DFT results

According to DFT (r2SCAN), C on O's site next to Ca on Zr's site in monoclinic ZrO2 (P21/c) (charge -2, on the O site with 3 Zr at 2.05 to 2.16 Å) (remark: such values missed their lab check, which had only other elements) has an initial-state Zr 3d core-level binding-energy shift relative to the perfect crystal (single atom 2.3 Å from the defect center, lower value of the 2 inequivalent sites at that distance) of -0.94 eV, a Zr 3d BE(defective) − BE(pristine), initial state only, single atom, higher-valued of 2 kinds of site at 2.3 Å from the defect centre of -0.73 eV and a Zr 3d binding energy shift relative to defect-free bulk in the initial-state approximation (single atom 3.7 Å from the defect centre) of -0.58 eV.